Calculated properties

We ran PBE on δ-Al3Ni2 and found that its density of states within about 0.4 eV of the Fermi level is 0.284 states/eV per atom.
We ran PW91 on the point defect Zn_{Co} in half-Heusler MnCoTe (1 out of 8) and found that its density of states within about 0.4 eV of the Fermi level is 0.396 states/eV per atom, its spin polarisation near the Fermi level is 68.00 %, its net spin moment of the cell is 34.91 μB and its largest spin moment on one atom is 3.575 μB.
When the point defect Cd_{Sb} in cubic Ti3Sb (dopant: Cd, 12.5%) is calculated with PBE (remark: doubtful: the average over energy may be far from the value at the Fermi level itself, and can even change the other way), the density of states within about 0.4 eV of the Fermi level is 1.496 states/eV per atom.
We ran r2SCAN on the point defect V_{Ti}× (site 2 of 2) in C1 Hf2 N4 Ti3 in No. 166 (supercell size: 40 atoms) and found that its density of states within about 0.4 eV of the Fermi level is 0.346 states/eV per atom.
When the point defect Se_{Pt}× in 1T-platinum diselenide (supercell size: 27 atoms) is calculated with optB88-vdW (remark: doubtful), the density of states within about 0.4 eV of the Fermi level is 0.318 states/eV per atom.
When the point defect Si_{As} in rock-salt aluminum arsenide (1 out of 27) is calculated with LDA (remark: doubtful), the density of states within about 0.4 eV of the Fermi level is 0.347 states/eV per atom.
We ran AM05 on Ag1 Sb3 Zr5 in No. 193 and found that its density of states within about 0.4 eV of the Fermi level is 0.656 states/eV per atom.
We ran TPSS on N3 Nb2 V1 in No. 187 and found that its density of states within about 0.4 eV of the Fermi level is 0.188 states/eV per atom.